First-principles data

cubic Sc4PS3 in #221 was studied in r²SCAN, where its CIELAB lightness equals 51, its CIE 1976 a* coordinate equals 23, its CIELAB yellow-blue coordinate b* equals 1 and its chroma C* equals 23. monoclinic Y6SbSe5 in #12 was studied in r2SCAN+rVV10, where its CIELAB lightness equals 55, its CIE 1976 a* coordinate equals 35, its CIELAB yellow-blue coordinate b* equals 13 and its chroma C* equals 37. orthorhombic Ca2PdPtSn4 in #38 was studied in r²SCAN, where its CIELAB lightness equals 77, its CIE 1976 a* coordinate equals -2, its CIELAB yellow-blue coordinate b* equals 0.00 and its chroma C* equals 2. tetragonal Zr5Ru4Ir in #123 was studied in r²SCAN, where its CIELAB lightness equals 75, its CIE 1976 a* coordinate equals 3, its CIELAB yellow-blue coordinate b* equals 1 and its chroma C* equals 3.